Computed values

A Zr atom (bonded to 4 O at 2.02 to 2.17 Å and 1 N at 2.22 Å; 2.0 Å from the defect's centre; 2.3 Å into the monoclinic ZrO2(010) from the electrode's outer plane) at an O vacancy (2.0 Å into the monoclinic ZrO2(010) from the electrode's outer plane) in a stack of TiN(001)/ZrO2(010)/TiN(001) heterostructure with ZrO2 in the monoclinic phase was studied in r2SCAN (remark: one small model of the interface; the stack has a lower, rebuilt form; the stack's own moments are left out), where its Bader charge of Zr (ground state) equals 2.29 e and its gain of electrons on the atom with a core hole (in the bands within about 1 eV of the Fermi level) equals 0.74. A surface Zr atom (bonded to 6 O, and to Cl of the adsorbate; 1.5 Å below the adsorbate-free surface's top heavy atom) beside intact adsorbed SiH2Cl2 on hydroxylated monoclinic ZrO2(-111) surface (4.5 bridging OH/nm²) (coverage 0.75 per nm²) was studied in r2SCAN on r2SCAN+rVV10 geometries (remark: at best metastable, as a reacted form is lower; a bond of the surface opens), where its Bader charge of Zr (ground state) equals 2.64 e and its Bader charge of Zr (with the core hole, counting its charge) equals 2.69 e. Within r2SCAN, vacancy-assisted Zr migration in Ni3Si (space group Pm-3m) (on Ni's site, paired with a vacancy of Ni) is found to have a Bader charge of Zr (in the lowest state) of 1.57 e, a magnetic moment of Zr (in the lowest state) of 0 μB, a relaxation volume (in the lowest state) of 8.9 Å³, a shortest Zr-Ni distance (in the lowest state) of 2.41 Å and a shortest Zr-Si distance (in the lowest state) of 2.59 Å. A La–Zr defect pair (La(Al)–Zr(Al)) in α-Al2O3 (space group R-3c) (charge +1, atom: Zr with 6 O at 2.01 to 2.09 Å, part of the defect) was studied in r2SCAN, where its Bader charge of Zr (ground state) equals 2.64 e. Within r2SCAN on r2SCAN+rVV10 geometries, a Zr atom (in C6H17N2OZr; bonded to 2 N and O, and to 2 O of the surface) of the adsorbed product of the step O-Zr(NEtMe)3* + H2O → O-Zr(NEtMe)2(OH)* + HNEtMe (earlier: Zr(NEtMe)4 binds at O-H and loses NEtMe as HNEtMe) on (0001) face of hexagonal-phase La2O3 after hydroxylation, with OH at an areal density of 10.0 nm⁻² (coverage 0.83 per nm²) (remark: one of several forms of this termination; the surface is metastable, as it has a lower form; the product may have lower forms; a little less sure, as it converged slowly) is found to have a Bader charge of Zr (with the core hole, counting its charge) of 2.47 e and an adsorbate's gain of Bader electrons with the core hole (which overstates the charge transfer) of 0.39. Within r2SCAN on r2SCAN+rVV10 geometries, a Zr atom (in C9H17N2Zr; bonded to 2 N and 5 C, and to 2 N and Al of the surface) of reacted ZrCp(NMe2)3 (split into C9H17N2Zr (on Al and N) and C2H6N (on Al)) on AlN(10-10) (clean surface) (coverage 0.59 per nm²) (remark: other products may be lower) is found to have a Bader charge of Zr (ground state) of 2.31 e. interstitially incorporated Zr in amorphous W2C (relaxed from the largest voids, mean over sites) was studied in r2SCAN (remark: a learned potential made the glass), where its Bader charge of Zr (at the easiest hop's saddle) equals 1.60 e, its Bader volume of Zr (at the easiest hop's saddle) equals 12.1 Å³, its magnetic moment of Zr (at the easiest hop's saddle) equals 0 μB and its distance from Zr to its nearest atom (at the easiest hop's saddle) equals 2.17 Å. Within r2SCAN, a F–vacancy defect pair (F(O)–V(Si)) in zircon-type ZrSiO4 (charge -3) is found to have a Bader charge of Zr (one atom 4.0 Å from the defect's centre) of 2.68 e and a Bader charge of O (one atom 4.6 Å from the defect's centre) of -1.52 e.